First-principles data

Q: What does HSE06 trap levels in a Markov noise model with charge-sheet steps give for threefold-coordinated F in 3 nm HfO2 on 1.6 nm SiO2 with a +0.2 V dipole?
A: The log10 of the telegraph noise in µV is 2.24.